{"compound": "Mg5O2Te3", "space_group": "No. 119", "method": "r²SCAN", "frequency of the lowest Γ-point optical mode (negative values denote imaginary frequencies) [cm⁻¹]": 20.37, "direction-averaged optical dielectric constant": 4.925, "directionally averaged long-wavelength refractive index": 2.219}
{"compound": "Si", "space_group": "Ia-3", "system": "at 4 GPa", "method": "LDA", "frequency of the lowest Γ-point optical mode (negative values denote imaginary frequencies) [cm⁻¹]": 138.4}
{"compound": "Cs2Ag2ZnHgSe4", "space_group": "No. 21", "method": "GGA-PBEsol", "remark": "doubtful: it relaxed to a cell whose proportions differ from the given one's by over 8%", "directionally averaged hole effective mass (harmonic mean) [m0]": 0.321, "highest phonon frequency at q = 0 for the cell used in the calculation [cm⁻¹]": 171.6, "ΔH_mix relative to CsAgHgSe2 (I-4m2) and CsAgZnSe2 (I-4m2) [meV per atom]": -9.588}
{"compound": "Ba2As", "space_group": "No. 139", "system": "+3% biaxial strain in the (100) plane, other dimensions held", "method": "HSE06", "frequency of the lowest Γ-point optical mode (negative values denote imaginary frequencies) [cm⁻¹]": -46.94}
{"compound": "hexagonal CsMgCl3", "space_group": "P63/mmc", "method": "HSE06+BSE", "n at 589 nm including e–h interaction": 1.785}
{"compound": "HfZrN2", "space_group": "P-3m1", "method": "SevenNet-0 (machine-learned potential)", "K_0 [GPa]": 260}
{"compound": "MgAuZn2", "space_group": "I-4m2", "method": "r²SCAN", "θ_D from elastic constants [K]": 226.4}
{"compound": "Pb2CaAsBr2Cl", "space_group": "No. 123", "system": "on the lattice of Pb2CaSbBr2Cl", "method": "r²SCAN", "N(E) within ~0.2 eV of E_F [states/eV per atom]": 0.056}
{"compound": "LiSrTlCl6", "space_group": "No. 149", "method": "MACE-MPA-0 (machine-learned potential)", "remark": "without LO-TO splitting", "top zone-centre optical mode [cm⁻¹]": 220}
{"compound": "CuHg2AlS4", "space_group": "No. 82", "method": "GW (G0W0@HSE06)", "computed VBM–CBM gap [eV]": 1.2}
{"compound": "MgAl2SnO6", "space_group": "No. 146", "system": "+0.5% biaxial strain in the (0001) plane", "method": "r²SCAN", "strain along the (0001) plane normal [%]": -0.290}
{"compound": "FrLiCuPo2", "space_group": "No. 119", "method": "GGA-PBEsol", "K_0 [GPa]": 23}
{"compound": "HfV2TaC4", "space_group": "No. 25", "system": "on the lattice of TiV2TaC4", "method": "SOGGA", "N(E) within ~0.2 eV of E_F [states/eV per atom]": 0.390}
{"compound": "AcRhH6", "space_group": "No. 166", "system": "-1% biaxial strain in the (0001) plane", "method": "GGA-PBEsol", "computed VBM–CBM gap [eV]": 2.1}
{"compound": "MgZrPdCu", "space_group": "F-43m", "method": "rev-vdW-DF2", "mean atomic volume [Å^3/atom]": 17}
{"compound": "ZrAuIn", "space_group": "No. 216", "method": "HSE06", "mean atomic volume [Å^3/atom]": 22}
{"compound": "AlB7N8", "space_group": "P3m1", "system": "-1% biaxial strain in the (0001) plane", "method": "RS-DDH", "computed direct band gap [eV]": 6.265}
{"compound": "MnRuPdAl", "space_group": "No. 216", "method": "PET-OMat-S (machine-learned potential)", "remark": "not the ground state; without LO-TO splitting", "top zone-centre optical mode [cm⁻¹]": 284}
{"compound": "Ta4NbW", "space_group": "No. 12", "method": "optB86b-vdW", "N(E) within ~0.2 eV of E_F [states/eV per atom]": 1.160}
{"compound": "K6O2Te", "space_group": "No. 162", "method": "MVS", "computed direct band gap [eV]": 1.571}
{"compound": "Ag4Zn2Al", "space_group": "No. 139", "method": "GGA-PBEsol", "elastic stiffness c33 [GPa]": 112.2, "elastic stiffness c44 [GPa]": 50.42, "Voigt-Reuss-Hill Poisson ratio ν_VRH": 0.362, "polycrystalline longitudinal elastic wave velocity v_l [km/s]": 4.138, "polycrystalline shear wave velocity [km/s]": 1.925, "θ_D from elastic constants [K]": 251.8}
{"compound": "HgZn2S3", "space_group": "No. 160", "method": "r²SCAN", "directionally averaged hole effective mass (harmonic mean) [m0]": 0.421}
{"compound": "MgCN2", "space_group": "No. 119", "method": "GGA-PBEsol", "static relative permittivity": 6}
{"compound": "MgGa2HfO6", "space_group": "No. 146", "method": "MACE-MPA-0 (machine-learned potential)", "mean atomic volume [Å^3/atom]": 11}